Calculated properties

Compound	Space group	System	Theory	Remark	Vacuum work function [eV]
Cu₂Sc₃(101) surface	P4/mmm, #123	12.6 Å film	r²SCAN	-	3.64
Mg2LaPd2	I4/mmm	(100) surface, 10.3 Å film	optB88-vdW	-	3.54
HgSiTe₄Tl₂(001) surface	I4̄2m, #121	7.0 Å film	LDA	-	5.10
N₂ScTi₂(010) surface	Immm, #71	10.3 Å film	vdW-DF2	-	3.53
CuPt₅(110) surface	C2/m, #12	10.7 Å film	optB88-vdW	-	5.49
PtPd5Cu6	Cmmm	(010) surface, 12.6 Å film	HSE06	-	5.09
CuO₄Pr₂(100) surface	I4/mmm, #139	5.9 Å film	PBEsol	-	3.03
Al₂Ti(101̄0) surface	P6₃/mmc, #194	13.2 Å film	HSE06	-	4.06
Ni₂PPd(001) surface	Cmcm, #63	9.7 Å film	HSE03	-	4.31
NiRu(112̄0) surface	P3m1, #156	5.2 Å film	HSEsol	doubtful	4.42
Hf4CN3	P-3m1	(10-10) surface, 10.9 Å film	r2SCAN+D3(BJ)-ATM	-	3.55
FeIr₄Ru₄(100) surface	I4/mmm, #139	8.0 Å film	PBEsol	-	4.74
BiSc₅(100) surface	Cmmm, #65	4.5 Å film	PBEsol	-	3.34
Fe2PtAu	P4/mmm	(110) surface, 3.8 Å film	rMS-RPBEl	-	4.73
SrZn	Pnma	(001) surface, 6.2 Å film	r²SCAN	-	2.74
CoSe	R3̄m, #166	2D form, 1 layer	rVV10	-	4.54